Calculated properties

Calculations on trigonal cesium silver titanium chloride (CsAgTiCl6) (space group P312) with r²SCAN+rVV10 shifted to the HSE06 gap yield a refractive index at long wavelengths of 1.84, an electronic permittivity of 3.37, a refractive index at 589 nm of 1.99, a birefringence at long wavelengths of 0.093, a birefringence at 589 nm of 0.213 and an onset of direct absorption at 1 per μm of 2.52 eV.
Calculations on tetragonal intermetallic Rh5CuAl4 (space group P4/mmm) with r²SCAN yield an energy of formation of -0.95 eV per atom.
Calculations on cubic francium protactinium oxide (FrPaO3) (space group Pm-3m) with r²SCAN yield a distance to the next valence band of 0.00 eV.
With r²SCAN, we obtain for rhombohedral intermetallic Mg2Pt3Ga2 (space group R-3m) a width of hyperbolic range of 0.14 eV and a mean interband ε2 from 800 to 2500 nm of 21.
With r²SCAN, we obtain for hexagonal intermetallic Ca3Mg2Au3 (space group P6_3/mcm) a states at the Fermi level per eV per atom of its element (Ca 3d) of 0.59 and a states at the Fermi level per eV per atom of its element (Au 5d) of 0.042.
With r²SCAN, we obtain for LaRuAl3 (space group P63/mmc) a computed band gap of 0.00 eV.
Calculations on monoclinic cesium copper tin fluoride (Cs2Cu3SnF12) (space group P2_1/c) with r²SCAN yield an elastic constant (C46) of -4.3 GPa.
With r²SCAN, we obtain for FeCoP4 (space group P2/m) a nearest neighbours (Fe–P) of 2.22 Å, a nearest neighbours (P–P) of 2.22 Å and a nearest neighbours (Co–P) of 2.26 Å.
With r²SCAN, we obtain for monoclinic magnesium vanadium cobalt antimonide (MgV2Co3Sb3) (space group Cc) a shear modulus of 78.2 GPa, a Young's modulus of 198 GPa, a Poisson ratio of 0.27, a density of 7.52 g/cm³, a hydrostatic bulk modulus of 144 GPa and a universal anisotropy index of 0.05.
With r²SCAN+rVV10, we obtain for monoclinic rubidium scandium tin sulfide (Rb2Sc2SnS6) (space group C2/m) a hole mass (along b) of 0.68 m_e, a hole mass (along a) of 0.96 m_e and a hole mass (normal to the ab plane) of 45 m_e.
With r²SCAN+rVV10, we obtain for orthorhombic Cs6Te2Se (space group Immm) a distance to the next valence band of 0.00 eV.
With r²SCAN, we obtain for cubic intermetallic Ag3In8Ga (space group Pm-3m) an absorption of a small sphere in water (400 to 700 nm) of 8.0 μm²/μm³ and an absorption of a small sphere in water (700 to 1350 nm) of 2.0 μm²/μm³.
Calculations on orthorhombic intermetallic La2Au (space group Cmc2_1) with r²SCAN yield an energy of formation of -0.60 eV per atom.
Calculations on Cu2Mn(AsO4)2 (space group P-1) with r²SCAN+U yield a net moment of 0.00 μB per atom.
Calculations on CoAuSn4 (space group P4/mmm) with r²SCAN yield an interband ε2 (3 eV) of 22 and an interband ε2 (5 eV) of 5.5.
With r²SCAN, we obtain for Cr4ZnC2P (space group P-6m2) a states at the Fermi level per eV per atom of its element (Cr 3d) of 0.91, a states at the Fermi level per eV per atom of its element (Zn 3d) of 0.006, a states at the Fermi level per eV per atom of its element (C 2p) of 0.19 and a states at the Fermi level per eV per atom of its element (P 3p) of 0.42.
Calculations on hexagonal iron phosphate (space group P6_422) with r²SCAN+U yield a field gradient Vzz (Fe) of 3.80 ×10²¹ V/m², a field gradient's asymmetry (Fe) of 0.50, a field gradient Vzz (P) of 0.37 ×10²¹ V/m², a field gradient's asymmetry (P) of 0.75, a field gradient Vzz (O) of 10.4 ×10²¹ V/m² and a field gradient's asymmetry (O) of 0.06.
Calculations on tetragonal ordered Cd0.75Zn0.25Te (space group I-42m) with r²SCAN+rVV10 yield a hole mass (in the ab plane) of 0.57 m_e and a hole mass (along c) of 0.55 m_e.
With r²SCAN+rVV10, we obtain for monoclinic PdBa2PH (space group P2_1/m) a field gradient Vzz (P) of -3.75 ×10²¹ V/m², a field gradient's asymmetry (P) of 0.18, a field gradient Vzz (H) of 0.68 ×10²¹ V/m², a field gradient's asymmetry (H) of 0.10, a quadrupole coupling size (H) of 0.047 MHz and a highest NQR line (H) of 0.036 MHz.
With r²SCAN, we obtain for monoclinic silver copper rhodium oxide (Ag3CuRh2O6) (space group C2/m) a nearest neighbours (Cu–O) of 2.02 Å, a nearest neighbours (Rh–O) of 2.03 Å and a nearest neighbours (Ag–O) of 2.09 Å.
Calculations on La3Y2Sn3 (space group P63/mcm) with r²SCAN yield a mean Bader basin volume (La) of 29.4 Å³, a mean Bader basin volume (Y) of 19.4 Å³ and a mean Bader basin volume (Sn) of 43.0 Å³.
Calculations on rhombohedral rhodium thallium sulfide (Rh3Tl2S2) (space group R-3m) with r²SCAN yield an electrons per atom (filled shells, S 3p) of 4.3 and a band centre from the Fermi level (filled shells, S 3p) of -3.90 eV.
With r²SCAN, we obtain for CaHf4Pd5 (space group P4/mmm) a nearest neighbours (Hf–Pd) of 2.74 Å and a nearest neighbours (Ca–Pd) of 3.22 Å.
Calculations on tetragonal intermetallic Ru2AlSn (space group P4/mmm) with r²SCAN yield a volume of 14.8 Å³ per atom.
With r²SCAN+rVV10, we obtain for triclinic C5H8O3S (space group P-1) a mean Bader basin volume (C) of 8.4 Å³, a mean Bader basin volume (H) of 6.0 Å³, a mean Bader basin volume (O) of 18.2 Å³ and a mean Bader basin volume (S) of 6.7 Å³.
With r²SCAN+rVV10, we obtain for Ba6As3IBr2 (space group C2/m) a mean Bader charge (Ba) of 1.36 e, a mean Bader charge (As) of -1.87 e, a mean Bader charge (I) of -0.82 e and a mean Bader charge (Br) of -0.86 e.
With r²SCAN+rVV10, we obtain for trigonal Cs3ICl2 (space group P-3m1) a distance to the next valence band of 0.00 eV.
Calculations on orthorhombic scandium platinum germanide (ScPtGe) (space group Pnma) with r²SCAN yield a states at Fermi level with spin-orbit coupling of 0.36 per eV per atom.
With r²SCAN, we obtain for YNi2Sn (space group P63/mmc) an interband ε2 (0.5 eV) of 42, an interband ε2 (0.75 eV) of 38, an interband ε2 (1 eV) of 22, an interband ε2 (1.25 eV) of 20, an interband ε2 (1.5 eV) of 17 and an interband ε2 (2 eV) of 12.
With r²SCAN, we obtain for MgTi4Ni5 (space group P4/mmm) a field gradient Vzz (Mg) of -0.98 ×10²¹ V/m², a field gradient's asymmetry (Mg) of 0.00, a quadrupole coupling size (Mg) of 4.71 MHz and a highest NQR line (Mg) of 1.41 MHz.
Calculations on cubic strontium silver oxide (SrAg3O4) (space group Pm-3n) with r²SCAN yield a mean Bader basin volume (Ag) of 16.1 Å³, a mean Bader basin volume (Sr) of 15.3 Å³ and a mean Bader basin volume (O) of 11.9 Å³.
With r²SCAN, we obtain for Pt3In2Bi (space group Cmcm) a states at the Fermi level per eV per atom of its element (Pt 5d) of 0.23, a states at the Fermi level per eV per atom of its element (In 5s) of 0.082, a states at the Fermi level per eV per atom of its element (In 5p) of 0.37, a states at the Fermi level per eV per atom of its element (Bi 6s) of 0.055 and a states at the Fermi level per eV per atom of its element (Bi 6p) of 0.46.